First-principles data

compound; system; functional; remark; out-of-plane electric field in the film (negative if it opposes the polarization) [MV/cm]
orthorhombic (Pca2_1) HfO₂(001) ferroelectric capacitor with Mo-terminated MoN(0001) electrodes at zero bias; 8-cation-layer monodomain film, abrupt interfaces, NiAs-type MoN electrodes strained to match, cubic fluorite as the polarization reference; TASK on r²SCAN+rVV10 geometries; "not checked against measurements; the electrode is strained by up to 5.7%"; 3.9
orthorhombic (Pca2_1) Hf₀.₅Zr₀.₅O₂(001) ferroelectric capacitor with Ta-terminated TaC(111) electrodes at zero bias; 8 cation monolayers, chemically ordered, rocksalt TaC epitaxially strained to the ferroelectric, atomically sharp interfaces, monodomain, P referenced to the Fm-3m fluorite phase; TASK on r²SCAN+rVV10 geometries; not checked against measurements; 4.6
short-circuited Ta(110)/wurtzite Ga₀.₆₇Sc₀.₃₃N(0001)/Ta(110) capacitor; 8 cation planes thick, ordered alloy with zigzag chains of the minority cation, bcc Ta strained to the film, single domain; PBEsol on r²SCAN+rVV10 geometries; "not checked against measurements; the electrode is strained by up to 6.4%; an interface reacted; rough, as the potential in the film isn't linear"; -0.6
short-circuited Pt(111)/wurtzite AlN(0001)/Pt(111) capacitor; 8 cation planes thick, fcc Pt strained to fit the film, abrupt single-domain model, with 1/3 H added for each outermost cation at its top interface, polarized toward the top interface; r²SCAN+rVV10; "not checked against measurements; an electrode reconstructed"; -0.7
Pca2_1 ZrO₂(001) ferroelectric capacitor with Si-terminated CoSi₂(001) electrodes under short-circuit boundary conditions; idealized single-domain stack with sharp interfaces, film of 8 cation planes, its in-plane lattice imposed on CoSi₂ (CaF2 prototype), polarization taken as the change from cubic fluorite; RPBE on r²SCAN+rVV10 geometries; not checked against measurements; 0.4
short-circuited Ir(111)/wurtzite Al₀.₈₆B₀.₁₄N(0001)/Ir(111) capacitor; single-domain film of 8 cation layers, minority cations ordered in zigzag chains, sharp interfaces, fcc Ir electrodes strained to the film lattice; RPBE on r²SCAN+rVV10 geometries; not checked against measurements; -3.6
orthorhombic (Pca2_1) Hf₀.₅Zr₀.₅O₂(001) ferroelectric capacitor with O-terminated IrO₂(100) electrodes at zero bias; 8 cation planes thick, ordered alloy, rutile IrO2 strained to fit the film, abrupt single-domain model, polarization counted from cubic fluorite, with 1/2 O added and 1/2 H added for each outermost cation at its top interface, polarized away from the top interface; RPBE on r²SCAN+rVV10 geometries; not checked against measurements; -11.4
a shorted capacitor of wurtzite ZnO (0001) between Hf-ended HfN(111) electrodes; 8 cation planes thick, rock-salt HfN strained to fit the film, single domain; r²SCAN+rVV10; "not checked against measurements; an interface reacted; sensitive to the k-mesh; a band edge is near the Fermi level in r2SCAN+rVV10, so carriers may spill into the film"; -0.9
capacitor at V = 0 (film: wurtzite Al₀.₈₆B₀.₁₄N (0001), both electrodes: NbN (111) with N termination); thickness: 8 cation planes, alloy ordering: zigzag chains of the minority cation, electrodes: B1 NbN strained to the film, domain state: single; r²SCAN+rVV10; "not checked against measurements; an electrode reconstructed; an interface reacted"; -5.5
short-circuited Pt(111)/wurtzite Al₀.₆₇Sc₀.₃₃N(0001)/Pt(111) capacitor; 8 cation planes thick, ordered alloy with zigzag chains of the rarer cation, fcc Pt strained to fit the film, single domain, with 1/3 O added for each outermost cation at its top interface, polarized away from the top interface; PBEsol on r²SCAN+rVV10 geometries; "not checked against measurements; an interface reacted"; 3.7
a shorted capacitor of tetragonal (P4mm) KNbO3 (001) between Ir(001) electrodes; 16 cation planes thick, ending in NbO2 below and KO above, fcc Ir strained to fit the film, abrupt single-domain model, polarized toward the top interface; RPBE on r²SCAN+rVV10 geometries; "not checked against measurements; sensitive to the k-mesh; a band edge is near the Fermi level in r2SCAN+rVV10, so carriers may spill into the film"; -0.8
short-circuited Ru(0001)/ZrO₂(111)/Ru(0001) capacitor with a polar Pca2_1 film; 6 cation planes thick, hcp Ru strained to fit the film, abrupt single-domain model, polarization counted from cubic fluorite, with 1 O added for each outermost cation at its top interface, polarized toward the top interface; PBEsol on r²SCAN+rVV10 geometries; not checked against measurements; 2.9